1. Cl(ads) on bare Ni(100), atomic adsorption, coverage 1.04 per nm²: r2SCAN+rVV10 shortest bond from adsorbate Cl to surface Ni 2.37 Å